Simulation summary

| formula | case | functional | remark | result |
|---|---|---|---|---|
| non-crystalline In-Zn oxide of metal composition In:Zn = 1:2 | Zn atom (bonded to 4 O; 3.11 Å from the defect) at interstitial H (charge +1; as a hydroxyl; nearest metals Zn at 2.2 Å, In at 2.5 Å, In at 2.7 Å, Zn at 2.8 Å and Zn at 2.9 Å) | HSE06 on r2SCAN geometries | such values missed their lab check; a learned potential made the glass | ⁶⁷Zn quadrupole coupling C_Q (eQV_zz/h) -7.5 MHz |
| non-crystalline Ga-Zn oxide of metal composition Ga:Zn = 1:5 | Zn atom (bonded to 4 O; 3.12 Å from the defect) at interstitial H (charge -1; as H on metal; nearest metals Zn at 1.6 Å, Ga at 2.6 Å, Zn at 2.7 Å, Zn at 3.0 Å and Ga at 3.0 Å) | DFT-r2SCAN | such values missed their lab check; a learned potential made the glass; usually not the lowest form at this charge; includes a lasting rearrangement of the glass | ⁶⁷Zn quadrupole coupling C_Q (eQV_zz/h) 20.5 MHz; η (EFG) 0.36 |
| non-crystalline Ga-Zn oxide of metal composition Ga:Zn = 2:1 | Zn atom (with a share of the trapped electrons; neighbours O at 2.04, 2.05 and 2.07 Å; nearest metal Ga at 2.42 Å; 5.19 Å from the defect) at interstitial H (charge -1; as a hydroxyl; nearest metals Ga at 2.4 Å, Ga at 2.6 Å, Ga at 2.8 Å, Ga at 2.9 Å and Ga at 3.1 Å) | LAK on r2SCAN geometries | such values missed their lab check; a learned potential made the glass; metals trap two of the electrons | ⁶⁷Zn quadrupole coupling C_Q (eQV_zz/h) 15.7 MHz; η (EFG) 0.76 |
| non-crystalline Ga-Zn oxide of metal composition Ga:Zn = 1:1 | Zn atom (bonded to 4 O at 1.95 to 2.01 Å) (the lower in coupling of 2 such), pristine, quenched model 4 | r2SCAN with semicore states | such values missed their lab check; a learned potential made the glass; the sign means little, as η is near 1 | ⁶⁷Zn quadrupole coupling C_Q (eQV_zz/h) -13.4 MHz |
| a-InGaZnO (In:Ga:Zn = 1:3:6) | Zn atom (bonded to 4 O at 1.89 to 2.09 Å), pristine, quenched model 7 | LAK on r2SCAN geometries | such values missed their lab check; a learned potential made the glass; the sign means little, as η is near 1 | ⁶⁷Zn quadrupole coupling C_Q (eQV_zz/h) 26.6 MHz |
| amorphous In-Ga-Zn oxide (In:Ga:Zn = 3:1:1) | Zn atom (bonded to 4 O; 2.29 Å from the defect) at interstitial H (charge +1; as a hydroxyl; nearest metals Zn at 2.3 Å, In at 2.6 Å, In at 2.6 Å, In at 2.6 Å and In at 3.0 Å) | HSE06 on r2SCAN geometries | such values missed their lab check; a learned potential made the glass; the structure isn't a minimum in HSE06; includes a lasting rearrangement of the glass | ⁶⁷Zn quadrupole coupling C_Q (eQV_zz/h) 17.6 MHz |
| amorphous In-Zn oxide (In:Zn = 1:1) | Zn atom (bonded to 4 O; 3.08 Å from the defect) at an O vacancy holding one H (charge +1; as H on metal; the missing O was bonded to 1 In and 3 Zn; nearest metals In at 1.8 Å, Zn at 2.1 Å, Zn at 2.3 Å, Zn at 3.1 Å and Zn at 3.3 Å) | HSE06 on r2SCAN geometries | such values missed their lab check; a learned potential made the glass; includes a lasting rearrangement of the glass | ⁶⁷Zn quadrupole coupling C_Q (eQV_zz/h) 50.5 MHz |
| amorphous In-Zn oxide (In:Zn = 1:5) | Zn atom (bonded to 4 O; 3.36 Å from the defect) at interstitial H (charge -1; as H on metal; nearest metals Zn at 1.7 Å, In at 1.9 Å, Zn at 2.7 Å, Zn at 2.8 Å and Zn at 3.0 Å) | LAK on r2SCAN geometries | such values missed their lab check; a learned potential made the glass; usually not the lowest form at this charge; includes a lasting rearrangement of the glass | ⁶⁷Zn quadrupole coupling C_Q (eQV_zz/h) -15.5 MHz |
| non-crystalline Ga-Zn oxide of metal composition Ga:Zn = 1:2 | Zn atom (bonded to 4 O; 3.88 Å from the defect) at an O vacancy holding one H (charge -1; as H on metal; the missing O was bonded to 1 Ga and 3 Zn; nearest metals Zn at 1.8 Å, Zn at 1.9 Å, Ga at 2.3 Å, Zn at 2.4 Å and Zn at 3.3 Å) | DFT-r2SCAN | such values missed their lab check; a learned potential made the glass; metals trap two of the electrons, and in HSE06 such forms are almost never as stable as charge +1; includes a lasting rearrangement of the glass | ⁶⁷Zn quadrupole coupling C_Q (eQV_zz/h) 9.5 MHz; η (EFG) 0.67 |
| a-InGaZnO (In:Ga:Zn = 2:1:3) | Zn atom (bonded to 4 O; 3.31 Å from the defect) at an O vacancy holding one H (charge -1; as H on metal; the missing O was bonded to 1 Ga and 3 Zn; nearest metals Ga at 1.8 Å, Zn at 1.9 Å, Zn at 2.5 Å, Zn at 2.9 Å and Zn at 3.3 Å) | LAK on r2SCAN geometries | such values missed their lab check; a learned potential made the glass; it may ionize in a larger cell; metals trap two of the electrons, and in HSE06 such forms are almost never as stable as charge +1; the sign means little, as η is near 1 | ⁶⁷Zn quadrupole coupling C_Q (eQV_zz/h) 17.7 MHz |
| amorphous In-Zn oxide (In:Zn = 1:3) | Zn atom (bonded to 4 O; 3.33 Å from the defect) at interstitial H (charge -1; as a hydroxyl; nearest metals Zn at 2.5 Å, In at 2.5 Å, Zn at 2.6 Å, In at 2.7 Å and Zn at 2.7 Å) | DFT-r2SCAN | such values missed their lab check; a learned potential made the glass; it may ionize in a larger cell; metals trap two of the electrons, and in HSE06 such forms are almost never as stable as charge +1 | ⁶⁷Zn quadrupole coupling C_Q (eQV_zz/h) 20.1 MHz; η (EFG) 0.10 |
| a-InGaZnO (In:Ga:Zn = 1:1:2) | Zn atom (bonded to 4 O at 1.82 to 2.08 Å), pristine, quenched model 8 | LAK on r2SCAN geometries | such values missed their lab check; a learned potential made the glass | ⁶⁷Zn quadrupole coupling C_Q (eQV_zz/h) -24.9 MHz |